Simulation summary

Task: estimate the PBEsol+DMFT result for the (110) facet of Ru-Co-Cu compound RuCoCu2 (P4/mmm) (3.5 Å film).
Answer: computed E_gap 0.00 eV

Task: estimate the LDA result for the (11-20) surface of K6O2Se (P-31m) (13.8 Å film).
Answer: conduction band minimum below the vacuum level 0.99 eV

Q: What does PBEsol give for the (010) facet of scandium sesquiselenide (Fddd) (8.0 Å film)?
A: The IP is 5.29 eV.

Task: estimate the PET-MAD-S 1.6 (machine-learned potential) result for a neutral Pd-on-Cu antisite in RhPdCuAl (F-43m) (32-atom cell, from the pure elements).
Answer: ΔEf 0.52 eV